Computed values

WRh<sub>2</sub> (Immm, No. 71) by PBEsol -> density of states within about 0.2 eV of the Fermi level 0.978 states/eV per atom, mean Fermi velocity 3.964 10⁵ m/s, shear modulus (Hill average) 143.2 GPa, Young's modulus (Hill average) 372.9 GPa, Drude plasma energy (mean over directions) 6.401 eV, resistivity times mean free path, ρλ (mean over directions) 6.535 10⁻¹⁶ Ω m²
HfNiBi (F-43m, No. 216), +3% equibiaxial strain in (110) by WC -> density of states within about 0.2 eV of the Fermi level 0.620 states/eV per atom, mean Fermi velocity 4.479 10⁵ m/s
PdBaAs (P-6m2, No. 187), lattice fixed to that of LiBaAs by PBEsol -> density of states within about 0.2 eV of the Fermi level 0.790 states/eV per atom, mean Fermi velocity 3.474 10⁵ m/s, shear modulus (Hill average) 23.86 GPa, Young's modulus (Hill average) 62.32 GPa, elastic constant C11 94.55 GPa, elastic constant C12 45.74 GPa
TiNbWCu (Pmmm, No. 47) by HSE06 -> density of states within about 0.2 eV of the Fermi level 0.700 states/eV per atom, mean Fermi velocity 4.327 10⁵ m/s
cubic Laves phase NbCo<sub>2</sub>, +3% equibiaxial strain in (001) by r2SCAN -> density of states within about 0.2 eV of the Fermi level 1.567 states/eV per atom, energy relative to the unstrained cell 27.32 meV/atom, mean in-plane stress, positive in tension 11.06 GPa
Hf<sub>2</sub>ZrTiN<sub>4</sub> (Cmmm, No. 65) by r2SCAN (remark: doubtful: the k-mesh, or the interpolation on it, may be too coarse) -> density of states within about 0.2 eV of the Fermi level 0.380 states/eV per atom
RbNiH (Cmcm, No. 63) by LDA -> density of states within about 0.2 eV of the Fermi level 0.464 states/eV per atom, spin polarisation near the Fermi level -28.97 %, largest spin moment on one atom 0.132 μB
HfMo<sub>5</sub> (P4/mmm, No. 123) by HSE06 -> density of states within about 0.2 eV of the Fermi level 0.414 states/eV per atom